{"compound": "CrRu5", "space_group": "Cm", "system": "neutral Ru vacancy (site 2 of 5), 36-atom cell, Cr-rich", "method": "r²SCAN+rVV10", "formation energy E_f [eV]": 2.9}
{"compound": "hexagonal Sc2ZrS3", "space_group": "P63/mmc, #194", "system": "neutral vacant Zr site (Va_Zr), 36-atom simulation cell, with respect to the elemental phases", "method": "r2SCAN", "formation energy E_f [eV]": 1.0}